Computed values

Calculations on bromine substituting for selenium (BrSe) in cubic Sc4As3Se in Pm-3m (1 of 4 replaced) with r²SCAN yield a lattice constant a of 5.481 Å, a mean distance from the doped site to its 6 nearest neighbours of 2.840 Å and a change in volume per atom of 0.371 %. With r²SCAN, we obtain for tetragonal GaAu3Mg4 in P4/mmm a lattice constant a of 3.304 Å and a lattice constant c of 13.00 Å. Calculations on neutral nitrogen at an interstitial site (N_i) in hexagonal In6SrBa4 in P-6m2 (33-atom supercell) with HSE06 yield a density of states within about 0.4 eV of the Fermi level of 0.538 states/eV per atom. With vdW-DF-cx, we obtain for a two-dimensional structure of triclinic PtTeCl2 in P-1 (number of layers: 4) an ionization energy of 6.82 eV. With HSE06, we obtain for a neutral native aluminum interstitial (Al_i) in tetragonal AlMg3Sr4 in P4/mmm (32-atom supercell) a density of states within about 0.4 eV of the Fermi level of 0.624 states/eV per atom. With r2SCAN+D3(BJ), we obtain for Nb2MoS5Se in Cm an energy of formation of -1.15 eV/atom. With r²SCAN, we obtain for a neutral C-on-B antisite in V5B2C in I4/mcm (32-atom cell) a mean outward shift of the defect site's first shell of neighbours of -0.021 Å and a largest shift of a host atom of 0.021 Å. With BEEF-vdW, we obtain for the (100) surface plane of monoclinic PdZr2Se6 in C2/m (9.9 Å thin film) an electron affinity of 5.12 eV. Calculations on a neutral hafnium-on-zinc antisite (HfZn) (site 3 of 4) in monoclinic Zn8NbZr2Hf in Cm (36-atom supercell, referenced to the pure elements) with GGA-PBEsol yield a defect formation energy of 0.75 eV. Calculations on rock-salt GeSe in Fm-3m with LDA yield a shear modulus (Hill average) of 53.79 GPa, a Young's modulus (Hill average) of 129.7 GPa, an elastic constant C11 of 205.8 GPa, an elastic constant C12 of 7.29 GPa, an elastic constant C44 of 34.79 GPa and a Poisson's ratio (Hill average) of 0.206. Calculations on monoclinic CdZnHgMgS4 in Cm with r²SCAN yield a hole mass (harmonic mean over directions) of 0.361 m_e. With r²SCAN, we obtain for silver substituting for zinc (AgZn) in rhombohedral ReZnF6 in R-3 (1 of 4 replaced) a net spin moment of the cell of 11 μB and a largest spin moment on one atom of 1.782 μB. With HSE12+SOC, we obtain for the (11-20) surface of Na2ThF6 in P-31m (11.3 Å film) an electron affinity of 1.08 eV. Calculations on the (101) surface plane of tetragonal Rb4SSe in P4/mmm (18.0 Å thin film) with LDA yield an ionization energy of 3.25 eV. With r2SCAN+rVV10, we obtain for the (100) surface plane of tetragonal Pt2CoW in I4/mmm (3.8 Å thin film) a work function of 5.19 eV. Calculations on tetragonal ZnAg5Mg4 in P4/mmm with GGA-PBEsol yield a density of states within about 0.2 eV of the Fermi level of 0.258 states/eV per atom.